pristine Cu(111), C atom (bonded to 3 H and O; C-O 1.40 Å) of intact adsorbed Al(OMe)3, coverage 1.14 per nm² by RPBE ΔSCF on r2SCAN+rVV10 geometries (remark: not checked against measurements) → core-level C 1s binding-energy shift (relative to C bonded to 3 H and O in gaseous Al(OMe)3, after adding the adsorbate-free surface's work function) -1.72 eV
P_Si substitutional defect at the coincidence-site interface of tetragonal-phase WSi2(110) and N-terminated TiN(111), one solute atom per 0.71 nm², matched at 4:9 surface cells, rotated by 0.2°, TiN strained by 1.2% and 0.4% by DFT-r2SCAN (remark: not checked against measurements; an idealized interface, with no sites tried inside the TiN; the fracture surfaces are metastable) → free-surface segregation energy from a substitutional site in bulk WSi2 (negative if bound) (solute on the WSi2 fracture surface) -1.84 eV
Si(100)-(2×1) surface made up of H–Si–Si–OH dimers with all OH groups on one side of the row, band of the antisymmetric Hf-Cl stretch of Cl bonded to Hf (one mode per cell) at the reacting site after the step O-H* + O-HfCl3* → (O)2HfCl2* + HCl (earlier: HfCl4 binds at O-H and loses Cl as HCl), 1.2 nm² cell by DFT-PBEsol (remark: the product may have lower forms) → harmonic wavenumber 385 cm-1
single Pt adatom on θ-TaN(0001), with a full layer of NH in the places of the next N by transition-state theory on RPBE (remark: the same calculation in r2SCAN+rVV10 missed its lab check on barriers; an idealized termination; the prefactor is assumed, and may be tenfold off) → rate per path of hopping in the easiest direction (25 °C) 6e+06 s⁻¹, rate per path of hopping in the easiest direction (100 °C) 1.2e+08 s⁻¹, rate per path of hopping in the easiest direction (250 °C) 4.1e+09 s⁻¹, rate per path of hopping in the easiest direction (400 °C) 3e+10 s⁻¹
gas-phase oxidative addition Ir(C2H4)(acac) + CH3CH2I ⟶ Ir(C2H4)(C2H5)I(acac), acac: acetylacetonate by transition-state theory with Eckart tunneling on PBE0-D3(BJ)//ωB97X-D3(BJ) (remark: the same calculation in ωB97M-V missed its lab check on rates; overstated, as the saddle lies below the reactants; may be far slower at low pressure; backside and radical paths weren't searched) → log10 of the rate constant in cm³ molecule⁻¹ s⁻¹ (100 °C, high-pressure limit) -9.7, log10 of the rate constant in cm³ molecule⁻¹ s⁻¹ (200 °C, high-pressure limit) -10.3, log10 of the rate constant in cm³ molecule⁻¹ s⁻¹ (300 °C, high-pressure limit) -11.2, log10 of the rate constant in cm³ molecule⁻¹ s⁻¹ (400 °C, high-pressure limit) -11.8
Al7BN8 (space group Cm), Ir on B's site, an ordered alloy by DD-RSH-CAM (remark: a charge may not be stable; the carriers may be the host's own) → lowest stable charge -4 e
the reaction H2O2* → OOH* + H* on Ir(111) precovered with 1.9 (EtCp) per nm², 1.61 nm² cell by harmonic transition-state theory on optB88-vdW//rev-vdW-DF2 (remark: the same calculation in rev-vdW-DF2 missed its lab check on clean surfaces' barriers; any barrier to entering the layer is left out) → log10 of the reaction probability per collision from the gas (300 °C, if the layer doesn't block it) 0.0
β-ZrF4(100) with one added ZrF4 unit, reaction Zr* + 4 F* + 4 Htfac(g) → Zr(tfac)4(g) + 4 HF(g) (tfac = trifluoroacetylacetonate) at the added Zr atom (originally bonded to 6 F), 1.54 nm² cell by rev-vdW-DF2//r2SCAN+rVV10 (remark: r2SCAN+rVV10 missed its lab check on which materials etch) → overall reaction energy per atom removed 1.47 eV
substitutional Cl at a non-bridging O site bonded to one Si, near the interface of amorphous SiO2 on single-layer MoS2, 0.5 Å into the amorphous SiO2 from interface 1 by HISS (remark: one site in one model; shallow levels aren't counted) → stable charge across the gap of monolayer MoS2 0.00 e
polar orthorhombic ZrO2 (space group 29) with cation-site Zn at 3.12% and compensating O vacancies on 1.56% of the O sublattice, clamped to the polar phase's (001) plane at 0% biaxial strain, in its own lowest orientation, one quasi-random Zr31ZnO63 cell by r2SCAN+rVV10 → effective coordination number of Zn 5.0, mean bond length of Zn 2.084 Å, effective coordination number of Zr 6.7, mean bond length of Zr 2.142 Å, effective coordination number of O 3.4, mean bond length of O 2.140 Å
the reaction Mo(N(CH3)2)4(g) + 2 CH3OH(g) → Mo(s) + 4 HN(CH3)2(g) + 2 HCHO(g) by CCSD(T) with measured sublimation enthalpies → reaction enthalpy at 298 K -0.17 eV
magnesium and tungsten co-doped AlN, hexagonal BN-like polymorph with planarity enforced, 6.25% and 2.08% of cation sites respectively, stress-free, one quasi-random Al44Mg3WN48 cell by r2SCAN+rVV10 (remark: not checked against measurements) → lattice constant a 3.311 Å, lattice constant c 4.157 Å
a-In–Ga–Zn–O with cation ratio In:Ga:Zn = 1:4:1, O atom (bonded to 2 In, 1 Ga and 1 Zn; 3.22 Å from the defect) at an O vacancy (charge +2; the missing O was bonded to 1 In, 2 Ga and 1 Zn; nearest metals In at 2.4 Å, Ga at 2.5 Å, Zn at 2.7 Å, Ga at 2.8 Å and Zn at 3.2 Å) by DFT-r2SCAN (remark: such values missed their lab check; a learned potential made the glass; includes a lasting rearrangement of the glass) → quadrupole coupling C_Q of ¹⁷O 1.84 MHz, field-gradient asymmetry η 0.78
Ti3SiC2 (space group #194), vacancy-mediated migration of vanadium, on Si's site, paired with a vacancy of Si by optB86b-vdW on r2SCAN geometries → magnetic moment of V (at the transition state) 0.67 μB
a shorted capacitor of wurtzite Al0.75Y0.25N (0001) between Zr-ended ZrN(111) electrodes, 8 cation planes thick, ordered alloy with zigzag chains of the rarer cation, rock-salt ZrN strained to fit the film, abrupt single-domain model by RPBE on r2SCAN+rVV10 geometries (remark: not checked against measurements; carriers spilled into the film in r2SCAN+rVV10, so barriers and fields reflect a pinned band edge, not the interface) → out-of-plane electric field in the film (negative if it opposes the polarization) 8.9 MV/cm
amorphous In-Ga-Zn oxide (In:Ga:Zn = 4:2:3), Zn atom (bonded to 5 O; 3.86 Å from the defect) at an O vacancy holding one H (charge -1; as H on metal; the missing O was bonded to 1 In, 1 Ga and 2 Zn; nearest metals Ga at 1.7 Å, Zn at 1.9 Å, Zn at 1.9 Å, In at 2.6 Å and Ga at 3.2 Å) by DFT-r2SCAN (remark: such values missed their lab check; a learned potential made the glass; metals trap two of the electrons, and in HSE06 such forms are almost never as stable as charge +1; the sign means little, as η is near 1) → quadrupole coupling C_Q of ⁶⁷Zn 8.1 MHz, field-gradient asymmetry η 0.92
Al,Ti-codoped t-Hf0.5Zr0.5O2 (P42/nmc) with 6.25% Al and 3.12% Ti on the cation sublattice and 1.56% of O sites vacant for charge compensation, stress-free, one quasi-random Zr15Hf14Al2TiO63 cell by r2SCAN+rVV10 (remark: not checked against measurements; the tetragonal cell is distorted, and is tetragonal only on average) → Hill bulk modulus 200 GPa, Hill shear modulus 74 GPa
thermal ALD of ScSi on Sc/Si-terminated ScSi(010) (axes c < a < b) from Sc(Me-amd)Cp2, then SiH3N(CH3)2, doses: 10 Pa for 2 s then 100 Pa for 10 s, with 5 s purges, Me-amd: N,N'-dimethylacetamidinate by a mean-field microkinetic model on RPBE//rev-vdW-DF2 (worse than guessing on published processes) (remark: this model missed its lab check; the model has no silicide that is richer in Si; the precursor already loosens a ligand as it lands; the model has no sink for the precursor's carbon, so any that stays limits growth; no growth of ScSi, with solid SiC favoured; that may be false, as this functional puts deposition too far uphill) → net Sc growth per cycle (300 °C) 0.00 atoms/nm², net Sc growth per cycle (400 °C) 0.00 atoms/nm²
CH2CC adsorbed on Al/Cu-terminated θ-CuAl2(101) by r2SCAN+rVV10//rev-vdW-DF2 (remark: the same calculation in rev-vdW-DF2 missed its lab check) → formation energy (against CH4(g) and H2(g)) 4.73 eV
cleavage of Si3H8* into SiH3SiHSiH3* and H* on the (100) face of Co/Si-terminated CoSi predosed with 0.6 iPr-dad per square nanometre, 1.56 nm² cell, iPr-dad: 1,4-diisopropyl-1,4-diazabutadiene by harmonic transition-state theory on rev-vdW-DF2 (remark: this method missed its lab check on clean surfaces' barriers) → log10 of the backward rate constant in s⁻¹ (300 °C, per site at unit coverages) 5.0, log10 of the reaction probability per collision from the gas (300 °C, if the layer doesn't block it) 0.0
OOH* dissociation to O2* + H* at the (111) surface of platinum by rev-vdW-DF2 → O-H distance in the transition state (breaking bond) 1.45 Å, magnitude of the transition state's imaginary frequency (rigid slab) 812 cm-1, net Bader charge on the adsorbate in the transition state -0.38 e, zero-point correction to the forward barrier -0.16 eV
pristine Co(0001), Cl atom (in Cl4W; bonded to W) of the adsorbed product of the step WCl5 → WCl4* + Cl*, coverage 1.19 per nm² by PBEsol ΔSCF on r2SCAN+rVV10 geometries (remark: not checked against measurements; the program warned about the relaxation's electronic state; the product may have lower forms) → core-level Cl 2p3/2 binding-energy shift (relative to Cl bonded to H in gaseous HCl, after adding the adsorbate-free surface's work function) -3.99 eV
adsorbed aniline on the bare (10-10) surface of ruthenium, coverage 1.09 per nm², intact by rev-vdW-DF2 (remark: the same calculation in r2SCAN+rVV10 missed its lab check) → adsorption energy (negative if bound) -2.94 eV
TaSi2 (space group P6222), free-standing 1.31 nm thick (0001) film, 6 atomic layers, 300 K, current along [11-20], by projection on atomic spheres by DFT-r2SCAN → share of the ballistic conductance (layer 1 from the top, Ta/Si) 27.3 %, share of the ballistic conductance (layer 2 from the top, Ta/Si) 12.1 %, share of the ballistic conductance (layer 3 from the top, Ta/Si) 11.6 %, share of the ballistic conductance (layer 4 from the top, Ta/Si) 8.1 %, share of the ballistic conductance (layer 5 from the top, Ta/Si) 12.6 %, share of the ballistic conductance (layer 6 from the top, Ta/Si) 28.4 %